First-principles data

Crystal, Space group, Functional, States at the Fermi level [per eV per atom]
Al13Cr4Si4, "F-43m, cubic", r²SCAN, 0.18
Zn6AuAg2, "C2/m, monoclinic", r²SCAN, 0.29
K6O3Cl, "P21/m, monoclinic", r²SCAN+rVV10, 0.63
MnCrVTi, "P4mm, tetragonal", r²SCAN, 0.83
Zn4Zr3Mg, "I4/mmm, tetragonal", r²SCAN, 0.34
Sn3Pd12Fe, "P4/mmm, tetragonal", r²SCAN, 0.42
Ir3Li, "Imm2, orthorhombic", r²SCAN, 0.66
Sc4AuAsTe2, P2/m, r²SCAN, 0.65
AgCu2Ca5, "I4/mcm, tetragonal", r²SCAN, 0.56
ScAuIn2, P4/mmm, r²SCAN, 0.44
RhHf, "Pnma, orthorhombic", r²SCAN, 0.37
EuMg2H6, P4/mmm, r²SCAN, 0.011
PdRhBaSb2, "P4/nmm, tetragonal", r²SCAN, 0.52
Zn10ScBa, "Pmmm, orthorhombic", r²SCAN, 0.33
CaY4S4, C2/m, r²SCAN, 0.53
Zr2NiIn5, P42/mnm, r²SCAN, 0.36